Calculations on an isolated slab with 6 metal-atom layers built from bulk P21/c ZrO2 in the (100) orientation (after adsorption of 2 NH3 per 28 Å² on each of the two surfaces) with r2SCAN+rVV10 (remark: not checked against measurements) yield an effective co-ordination number of cation layer 1, counting inwards from each face and averaging the two of 6.5, an effective co-ordination number of cation layer 2, counting inwards from each face and averaging the two of 6.75 and an effective co-ordination number of cation layer 3, counting inwards from each face and averaging the two of 6.7.
Calculations on gaseous Mn(MeCp)(CO) (name: carbonyl(methylcyclopentadienyl)manganese) with ωB97M-V without VV10//ωB97X-D3(BJ) (remark: not checked against measurements) yield an α_iso (static, electronic) of 18.0 Å^3.
With harmonic transition-state theory on RPBE//rev-vdW-DF2, we obtain for the elementary step C2H4* → CH2CH* + H* on CH-covered Ru(0001) with 9.8 preadsorbed CH per nm² (supercell area of 1.02 nm²) a log10 k_fwd (s⁻¹) at 200 °C of 7.9, a log10 k_fwd (s⁻¹) at 300 °C of 8.8, a log10 k_fwd (s⁻¹) at 400 °C of 9.5 and a log10 of the backward rate constant in site⁻¹ s⁻¹ at 300 °C and unit coverages of 5.3.
Calculations on gaseous InH3(PH3) (name: trihydrido(phosphine)indium) with ωB97M-V without VV10//ωB97X-D3(BJ) (remark: not checked against measurements) yield an α_iso (static, electronic) of 10.9 Å^3.
Calculations on SiH2(NHtBu)2 adsorbed on bare Mo(110) (non-dissociative adsorption, θ = 0.65 nm⁻²) with r2SCAN+rVV10 (remark: at best metastable, as a reacted form is lower in r2SCAN+rVV10) yield a shortest bond from adsorbate Si to surface Mo of 2.49 Å, a shortest bond from adsorbate N to surface Mo of 2.51 Å, a shortest bond from adsorbate H to surface Mo of 1.83 Å, a largest adsorption-induced change in Si-H bond length of 0.200 Å, a largest adsorption-induced change in Si-N bond length of 0.086 Å and a largest adsorption-induced change in C-N bond length of 0.034 Å.
With r2SCAN+rVV10, we obtain for bismuth-doped tetragonal Hf0.5Zr0.5O2 (space group P42/nmc) with Bi on 12.5% of its cation sites and compensating vacancies on 3.12% of its O sites (zero external stress, random alloy modelled by one Hf14Zr14Bi4O62 SQS) (remark: the tetragonal cell is distorted, and is tetragonal only on average) a volume per cation site of 34.25 Å^3.
With PBEsol on HSE06 geometries, we obtain for Os in an interstitial position in diamond cubic Si (charge -1, spin 1/2, about D2d symmetry, nucleus: Os with 10 Si at 2.46 to 2.71 Å, part of the defect and with the most spin) a site spin magnetisation (Voronoi-cell integration) of 0.254 electrons.
With r2SCAN meta-GGA, we obtain for Ca2Cu6P5 (space group I4/mmm) (r2SCAN structure) an average Fermi velocity of 6.00 ×10⁵ m/s.
Calculations on a Ga atom (bonded to 4 O; 2.46 Å from the defect) at interstitial H (charge +1; as a hydroxyl; nearest metals Ga at 2.5 Å, Ga at 2.5 Å, Zn at 2.6 Å, Zn at 2.9 Å and Ga at 3.1 Å) in non-crystalline Ga-Zn oxide of metal composition Ga:Zn = 5:1 with LAK on r2SCAN geometries (remark: such values missed their lab check; a learned potential made the glass) yield a nuclear quadrupole coupling constant C_Q of ⁷¹Ga of -25.4 MHz.
With detailed balance with unit sticking on r2SCAN+rVV10//rev-vdW-DF2, we obtain for Ir(111) with adsorbed CH3CH2NHCH3 (remark: the same calculation in rev-vdW-DF2 missed its lab check on binding energies) a base-10 logarithm of the desorption rate constant in s⁻¹ at 200 °C of -0.9, a base-10 logarithm of the desorption rate constant in s⁻¹ at 300 °C of 2.3 and a base-10 logarithm of the desorption rate constant in s⁻¹ at 400 °C of 4.5.
Calculations on fcc-Rh(001)/O/fcc-Rh(001) with an interfacial O areal density of 15.6 nm⁻² (bottom-to-top order, close-packed directions parallel) with PBEsol + Landauer transport (remark: the same calculation in r2SCAN missed its lab check on sharp joins of pure metals; an idealized interface) yield a resistance–area product (RA) of 0.584 fΩ m², an average electron reflection coefficient of 57.9 % and a Landauer conductance divided by cross-sectional area of 0.9916 ×10¹⁵ S/m².
With HSE06 hybrid DFT, we obtain for interstitial H near the interface of SiO2 on Si(001) (7.1 Å into the Si from interface 1, bonded to 2 Si at charge +1, bonded to 1 Si at charge -1) (remark: one site in one model) a total spin moment in charge state 0 of 1 Bohr magnetons, a d(H–Si), shortest bond of the H atom, q = 0 of 1.621 Å, an IAO charge on the hydrogen atom (q = 0) of -0.10 e and a largest local magnetic moment by Hirshfeld analysis, on Si, charge state 0 of 0.22 Bohr magnetons.